Calculated properties

r²SCAN+rVV10 predicts that Ag(111) (Fm-3m) deposited on SiO2(101) (P41212) has a shortest distance across the interface of 2.25 angstrom and an interface dipole of -2.87 eV. r²SCAN+rVV10 predicts that CuGaTe2(110) (I-42d) deposited on Cu2O(110) (Pn-3m) has a shortest distance across the interface of 2.00 angstrom. r²SCAN+rVV10 predicts that Fm-3m Rh(100) on Pm-3m Sr3BiN(100), fit 2 has a shortest distance across the interface of 2.08 angstrom and an interface dipole of 3.41 eV. r²SCAN+rVV10 predicts that FePt(101) (P4/mmm) deposited on AlF3(0001) (R-3c) has a shortest distance across the interface of 1.98 angstrom and an interface dipole of -2.49 eV.